Simulation summary

With ωB97M-V/SMD//B3LYP-D4, we obtain for In–O bond cleavage in In(OH)F(H2O)-OIn(OH)2(H2O) (a cluster model of In2O3) by H3PO4 in aqueous solution (3 further explicit waters, etchant at 1 mol/L, a path on which the metal first binds the new group) (remark: this method missed its lab check; the metal has fewer neighbors than in many solids, so may react far more easily than its film; the metal may hold too few waters; ωB97M-V's barriers on metals are below measured ones; forms with a further bridge, which can be much lower, were left out) a Gibbs energy barrier at 25 °C (largest rise from the reactants or any minimum reached first) of 46.9 kJ/mol and a log10 of the Eyring rate per bond in s⁻¹ (25 °C, 1 mol/L of etchant) of 4.6.
With PBE0-D3(BJ)/SMD//B3LYP-D4, we obtain for HF2⁻ attack on a Si(OH)3-OSiH3 cluster representing SiO2 with Si–O bond rupture in aqueous medium (1 further explicit water, etchant at 1 mol/L, associative path) (remark: this method missed its lab check; with so few waters the separated reactants lie too high, so the etchant seems too reactive) a Gibbs energy barrier at 25 °C (largest rise from the reactants or any minimum reached first) of 44.3 kJ/mol and a log10 of the Eyring rate per bond in s⁻¹ (25 °C, 1 mol/L of etchant) of 5.0.
With LC-ωPBE-D3(BJ)/SMD//B3LYP-D4, we obtain for the cleavage of the Ga–O bond by aqueous F⁻ in the Ga(OH)2(H2O)-OGa(OH)2(H2O) cluster model of Ga2O3 (3 further explicit waters, etchant at 1 mol/L, a path on which the metal first binds the new group) (remark: this method missed its lab check; the metal has fewer neighbors than in many solids, so may react far more easily than its film; the metal may hold too few waters; ωB97M-V's barriers on metals are below measured ones; forms with a further bridge, which can be much lower, were left out) a Gibbs energy barrier at 25 °C (largest rise from the reactants or any minimum reached first) of 38.0 kJ/mol and a log10 of the Eyring rate per bond in s⁻¹ (25 °C, 1 mol/L of etchant) of 6.1.
With LC-ωPBE-D3(BJ)/SMD//B3LYP-D4, we obtain for the breaking of the Si-Si bond by HF2⁻ in aqueous solution (silicon below its native oxide modeled as the cluster Si(OSiH3)(SiH3)2-SiH3) (3 further explicit waters, etchant at 1 mol/L, an alternative to the lowest path found, direct path with no adduct) (remark: this method missed its lab check) a Gibbs energy barrier at 25 °C (largest rise from the reactants or any minimum reached first) of 124.2 kJ/mol.
With PBE0-D3(BJ)/SMD//B3LYP-D4, we obtain for F⁻-mediated aqueous Si–N bond hydrolysis in the SiF3-NHSiH3 cluster model of SiN_x (3 further explicit waters, etchant at 1 mol/L, associative path) (remark: this method missed its lab check; another path, with a much lower barrier, may be taken instead; ωB97M-V's Si-N barriers are far below those from measured etch rates) a Gibbs energy barrier at 25 °C (largest rise from the reactants or any minimum reached first) of 67.0 kJ/mol and a log10 of the Eyring rate per bond in s⁻¹ (25 °C, 1 mol/L of etchant) of 1.1.
Calculations on the aqueous cleavage of the Ga-O bond of Ga(OH)2(H2O)-OGa(OH)2(H2O) (a cluster model of Ga2O3) by NH2OH (by its O) (3 further explicit waters, etchant at 1 mol/L, an alternative to the lowest path found, a path on which the metal first binds the new group) with PBE0-D3(BJ)/SMD//B3LYP-D4 (remark: this method missed its lab check; the metal has fewer neighbors than in many solids, so may react far more easily than its film; the metal may hold too few waters; ωB97M-V's barriers on metals are below measured ones; forms with a further bridge, which can be much lower, were left out) yield a Gibbs energy barrier at 25 °C (largest rise from the reactants or any minimum reached first) of 44.2 kJ/mol.
Calculations on acid hydrolysis of the Si–O bond in the SiO2 cluster model Si(OSiH3)2(OH)-OSiH3 by aqueous H3O⁺ (3 further explicit waters, etchant at 1 mol/L, associative path) with r2SCAN-D4/SMD//B3LYP-D4 (remark: this method missed its lab check; probably too high, as the hydronium must stay beside the bond) yield a Gibbs energy barrier at 25 °C (largest rise from the reactants or any minimum reached first) of 85.0 kJ/mol and a log10 of the Eyring rate per bond in s⁻¹ (25 °C, 1 mol/L of etchant) of -2.1.
With PBE0-D3(BJ)/SMD//B3LYP-D4, we obtain for the aqueous cleavage of the Si-C bond of SiF3-CH2SiH3 (a cluster model of SiC or SiCO) by OH⁻ (3 further explicit waters, etchant at 1 mol/L, associative path) (remark: this method missed its lab check) a Gibbs energy barrier at 25 °C (largest rise from the reactants or any minimum reached first) of 133.3 kJ/mol and a log10 of the Eyring rate per bond in s⁻¹ (25 °C, 1 mol/L of etchant) of -10.6.
Calculations on the aqueous cleavage of the Si-H bond of Si(BH3⁻)(SiH3)(OH)-H (a cluster model of silicon with boron) by water (3 further explicit waters, in pure water, direct path with no adduct) with DLPNO-CCSD(T)/CBS//B3LYP-D4 plus ωB97M-V/SMD solvation (remark: this method missed its lab check) yield a Gibbs energy barrier at 25 °C (largest rise from the reactants or any minimum reached first) of 163.7 kJ/mol and a log10 of the Eyring rate per bond in s⁻¹ (25 °C, in pure water) of -15.9.
With PBE0-D3(BJ)/SMD//B3LYP-D4, we obtain for Hf–O bond cleavage in Hf(OH)2F-OHf(OH)3 (a cluster model of HfO2) by H3PO4 in aqueous solution (3 further explicit waters, etchant at 1 mol/L, a path on which the metal first binds the new group) (remark: this method missed its lab check; the metal has fewer neighbors than in many solids, so may react far more easily than its film; the metal may hold too few waters; ωB97M-V's barriers on metals are below measured ones; forms with a further bridge, which can be much lower, were left out) a Gibbs energy barrier at 25 °C (largest rise from the reactants or any minimum reached first) of 69.8 kJ/mol and a log10 of the Eyring rate per bond in s⁻¹ (25 °C, 1 mol/L of etchant) of 0.6.
Calculations on HF2⁻ attack in water that cleaves the Ge–O bond of Ge(OH)3-OSiH3 (a molecular model of SiGe oxide) (3 further explicit waters, etchant at 1 mol/L, an alternative to the lowest path found, associative path) with LC-ωPBE-D3(BJ)/SMD//B3LYP-D4 (remark: this method missed its lab check; the vibrations don't confirm a saddle) yield a Gibbs energy barrier at 25 °C (largest rise from the reactants or any minimum reached first) of 44.3 kJ/mol.
Calculations on the aqueous etching reaction in which HF acts with ethanoic acid to split the Si–N bond of SiF3-N(SiH3)2 (a model cluster for Si3N4) (3 further explicit waters, etchant at 1 mol/L, its parts already together, associative path) with PBE0-D3(BJ)/SMD//B3LYP-D4 (remark: this method missed its lab check; ωB97M-V's Si-N barriers are far below those from measured etch rates) yield a Gibbs energy barrier at 25 °C (largest rise from the reactants or any minimum reached first, even off the path) of 34.1 kJ/mol and a log10 of the Eyring rate per bond in s⁻¹ (25 °C, 1 mol/L of preassociated etchant) of 6.8.